| Crystal | Case | Theory | Remark | Result |
|---|---|---|---|---|
| (101) face of α-cristobalite (SiO₂) bearing 4.9 single silanols (≡Si–OH) per square nanometre | reaction O-SiMe2Cl* + NH3 → O-SiMe2(NH2)* + HCl (co-reactant's ligand exchange; following O-H* + SiMe2Cl2 → O-SiMe2Cl* + HCl; the grafted Si is bonded to one O of the surface), calculated in a cell of 1.63 square nanometers | transition-state theory on rev-vdW-DF2//r2SCAN+rVV10 | r2SCAN+rVV10 missed its lab check on barriers; a higher saddle may lie on the way; the products lie above the transition state | log10 of the rate constant of crossing the barrier in s⁻¹ (from the adsorbed state, 300 °C) 4.1; log10 of the rate constant of crossing the barrier in s⁻¹ (from the adsorbed state, 400 °C) 5.2 |
| β-Si₃N₄(0001) slab capped with 6.0 NH₂/nm² and 6.0 NH/nm² | etch step (*N)2SnF2 + HF(g) + H2O(g) → (*N)SnF3···*NH + H2O(g) (HF adding across the Sn-N back bond, with H2O as the proton's relay; once the site has reacted with 1 HF; Sn in place of the reacting Si atom; the site also has a dative bond to *NH2), computational cell spanning 1.50 nm² in the surface plane | transition-state theory on HSE06-D3(BJ)//r2SCAN+rVV10 | r2SCAN+rVV10 missed its lab check on barriers; a proton is already shared or passed in the adsorbed state | log10 of the rate constant of crossing the barrier in s⁻¹ (from the adsorbed state, 25 °C) -0.4; log10 of the rate constant of crossing the barrier in s⁻¹ (from the adsorbed state, 250 °C) 4.6; log10 of the rate constant of crossing the barrier in s⁻¹ (from the adsorbed state, 600 °C) 7.3 |
| hydrogen-terminated germanium (111) with one Ge-H bond per top-layer atom | etch step (*Ge)3Ge(OH) + H2O(g) + NH3(g) → (*Ge)2Ge(OH)2 + *GeH + NH3(g) (H2O breaking the Ge-Ge back bond, with NH3 as the proton's relay), computational cell spanning 1.25 nm² in the surface plane | transition-state theory on HSE06-D3(BJ)//r2SCAN+rVV10 | r2SCAN+rVV10 missed its lab check on barriers | log10 of the rate constant of crossing the barrier in s⁻¹ (from the adsorbed state, 25 °C) -31.5; log10 of the rate constant of crossing the barrier in s⁻¹ (from the adsorbed state, 250 °C) -13.2; log10 of the rate constant of crossing the barrier in s⁻¹ (from the adsorbed state, 600 °C) -3.4 |
| H-covered Si₀.₅Ge₀.₅(100) surface (2×1, 1 H on each dimer atom) | etch step (*GeH)(*Si)2Si(OH) + H2O(g) → (*Si)2Si(OH)2 + *GeH2 (H2O breaking the Si-Ge dimer bond), reactant geometry at Si: r(Si–O) = 1.66, r(Si–Si) = 2.35 and 2.36, r(Si–Ge) = 2.47 Å, scissile bond 2.47 Å, A_cell = 1.22 nm² | transition-state theory on HSE06-D3(BJ)//r2SCAN+rVV10 | r2SCAN+rVV10 missed its lab check on barriers; one random arrangement of the alloy | log10 of the rate constant of crossing the barrier in s⁻¹ (from the adsorbed state, 25 °C) -9.0; log10 of the rate constant of crossing the barrier in s⁻¹ (from the adsorbed state, 250 °C) -0.3; log10 of the rate constant of crossing the barrier in s⁻¹ (from the adsorbed state, 600 °C) 4.3 |
| 5-fold site on the ScF₃(100) surface | ligand transfer F* + HCOOH → HCOO* + HF, which hands HCOO to a top Sc atom (originally bonded to 5 F), simulation cell with a 1.62 nm² cross-section parallel to the surface | transition-state theory on HSE06-D3(BJ)//r2SCAN+rVV10 | r2SCAN+rVV10 missed its lab check on barriers; a lower path may exist | log10 of the rate constant of crossing the barrier in s⁻¹ (from the adsorbed state, 150 °C) -9.5; log10 of the rate constant of crossing the barrier in s⁻¹ (from the adsorbed state, 250 °C) -5.3; log10 of the rate constant of crossing the barrier in s⁻¹ (from the adsorbed state, 350 °C) -2.5 |
| 4H-SiC(0001) with a monolayer of OH bonded atop the surface Si atoms, one per Si | reaction O-H* + Si2Cl6 → O-Si(SiCl3)Cl2* + HCl (first ligand exchange; SiCl3 = trichlorosilyl), calculated in a cell of 0.98 square nanometers | transition-state theory on HSE06-D3(BJ)//r2SCAN+rVV10 | r2SCAN+rVV10 missed its lab check on barriers; on the hexagonally stacked one of this polytype's two terraces | log10 of the rate constant of crossing the barrier in s⁻¹ (from the adsorbed state, 300 °C) -3.9; log10 of the rate constant of crossing the barrier in s⁻¹ (from the adsorbed state, 400 °C) -1.6 |
| otherwise clean GaAs(001)-β2(2×4) | reaction SH* → S* + H* (decomposition of an adsorbed fragment; the group's H moves to a surface As atom that is three or more bonds from its site, and its S atom bonds to a surface Ga atom that is two bonds from its site) at a threefold atom at the trench's edge and the dimer atom that it bears (Ga-SH and As-H), 2.55 nm² cell | transition-state theory on RPBE//r2SCAN+rVV10 | r2SCAN+rVV10 missed its lab check on barriers | log10 of the rate constant of crossing the barrier in s⁻¹ (400 °C) 5.2; log10 of the rate constant of crossing the barrier in s⁻¹ (550 °C) 6.3; log10 of the rate constant of crossing the barrier in s⁻¹ (700 °C) 7.1 |
| hydroxyl-terminated hexagonal La₂O₃(0001) with a surface OH density of 10.0 nm⁻² | reaction O-H* + AlMe3 → O-AlMe2* + CH4 (first ligand exchange), cell cross-section 1.20 nm² parallel to the surface | transition-state theory on rev-vdW-DF2//r2SCAN+rVV10 | r2SCAN+rVV10 missed its lab check on barriers | log10 of the rate constant of crossing the barrier in s⁻¹ (from the adsorbed state, 100 °C) 3.4; log10 of the rate constant of crossing the barrier in s⁻¹ (from the adsorbed state, 200 °C) 5.3; log10 of the rate constant of crossing the barrier in s⁻¹ (from the adsorbed state, 300 °C) 6.5; log10 of the rate constant of crossing the barrier in s⁻¹ (from the adsorbed state, 400 °C) 7.4 |
| hydroxylated monoclinic HfO2(001), with 7.6 bridging OH per nm² | reaction O-H* + O-AlMe2* → (O)2AlMe* + CH4 (later ligand exchange; following O-H* + AlMe3 → O-AlMe2* + CH4; the grafted Al is bonded to two O and one OH of the surface), 1.06 nm² cell | transition-state theory on HSE06-D3(BJ)//r2SCAN+rVV10 | r2SCAN+rVV10 missed its lab check on barriers | log10 of the rate constant of crossing the barrier in s⁻¹ (100 °C) 4.5; log10 of the rate constant of crossing the barrier in s⁻¹ (200 °C) 6.2; log10 of the rate constant of crossing the barrier in s⁻¹ (300 °C) 7.4; log10 of the rate constant of crossing the barrier in s⁻¹ (400 °C) 8.1 |
| hydrogen-terminated Ge(001)-2×1 surface | reaction H* + H* → H2(g) (recombinative desorption) at neighbouring atoms of two dimers in one row (Ge-H and Sn-H), cell cross-section 2.56 nm² parallel to the surface | transition-state theory on rev-vdW-DF2//r2SCAN+rVV10 | r2SCAN+rVV10 missed its lab check on barriers | log10 of the rate constant of crossing the barrier in s⁻¹ (300 °C) 4.3; log10 of the rate constant of crossing the barrier in s⁻¹ (400 °C) 5.7; log10 of the rate constant of crossing the barrier in s⁻¹ (500 °C) 6.6 |
| otherwise H-covered Si(001)-2×1 with unrebonded SB steps | reaction Si3H8(g) → SiH(SiH3)2* + H* (dissociative adsorption) at two neighbouring atoms of a step's edge (bare Si and bare Si), 4.73 nm² cell | transition-state theory on rev-vdW-DF2//r2SCAN+rVV10 | r2SCAN+rVV10 missed its lab check on barriers; a spin crossing wasn't calculated; its electronic state is in doubt | log10 of the rate constant of crossing the barrier in s⁻¹ (from the adsorbed state, 800 °C) 11.4; log10 of the rate constant of crossing the barrier in s⁻¹ (from the adsorbed state, 1000 °C) 11.7 |
| InAs (110) surface, otherwise clean | reaction H* + H* → H2(g) (recombinative desorption) at two top atoms that face each other across a trough (In-H and As-H), cell cross-section 1.57 nm² parallel to the surface | transition-state theory on RPBE//r2SCAN+rVV10 | r2SCAN+rVV10 missed its lab check on barriers | log10 of the rate constant of crossing the barrier in s⁻¹ (400 °C) 9.4; log10 of the rate constant of crossing the barrier in s⁻¹ (550 °C) 10.0; log10 of the rate constant of crossing the barrier in s⁻¹ (700 °C) 10.5 |
| uncovered (110) surface of TiO₂ in the rutile structure | ligand transfer O* + Hhfac → O-H* + hfac*, which hands hfac to a top Ti atom (originally bonded to 5 O), simulation cell with a 1.15 nm² cross-section parallel to the surface | transition-state theory on r2SCAN+rVV10 | not checked against measurements; sensitive to the slab's thickness | log10 of the rate constant of crossing the barrier in s⁻¹ (from the adsorbed state, 150 °C) 10.4; log10 of the rate constant of crossing the barrier in s⁻¹ (from the adsorbed state, 250 °C) 10.9; log10 of the rate constant of crossing the barrier in s⁻¹ (from the adsorbed state, 350 °C) 11.2 |
| bare wurtzite ZnO(10-10) | reaction InMe2* → InMe* + Me* (further dissociation; following InMe3 → InMe2* + Me*; the grafted In is bonded to two O of the surface), 1.34 nm² cell | transition-state theory on HSE06-D3(BJ)//r2SCAN+rVV10 | not checked against measurements | log10 of the rate constant of crossing the barrier in s⁻¹ (100 °C) 1.8; log10 of the rate constant of crossing the barrier in s⁻¹ (200 °C) 4.3; log10 of the rate constant of crossing the barrier in s⁻¹ (300 °C) 5.9; log10 of the rate constant of crossing the barrier in s⁻¹ (400 °C) 7.1 |
| hydroxylated bixbyite In₂O₃(111) surface with a bridging OH density of 3.4 nm⁻² | reaction OH* + tBuOH → OtBu* + H2O (surface group's replacement), cell cross-section 1.78 nm² parallel to the surface | transition-state theory on ωB97M-V//r2SCAN+rVV10 | not checked against measurements; the barrier may be largely the molecule's release from another site; the product isn't quite the equation's; the products lie above the transition state | log10 of the rate constant of crossing the barrier in s⁻¹ (from the adsorbed state, 100 °C) 8.8; log10 of the rate constant of crossing the barrier in s⁻¹ (from the adsorbed state, 200 °C) 9.6; log10 of the rate constant of crossing the barrier in s⁻¹ (from the adsorbed state, 300 °C) 10.1; log10 of the rate constant of crossing the barrier in s⁻¹ (from the adsorbed state, 400 °C) 10.5 |
| InN (10-10) surface, otherwise clean | reaction H* + H* → H2(g) (recombinative desorption) at two bonded surface atoms (In-H and N-H), cell cross-section 1.61 nm² parallel to the surface | transition-state theory on HSE06-D3(BJ)//r2SCAN+rVV10 | r2SCAN+rVV10 missed its lab check on barriers | log10 of the rate constant of crossing the barrier in s⁻¹ (400 °C) -4.7; log10 of the rate constant of crossing the barrier in s⁻¹ (550 °C) -1.4; log10 of the rate constant of crossing the barrier in s⁻¹ (700 °C) 0.9 |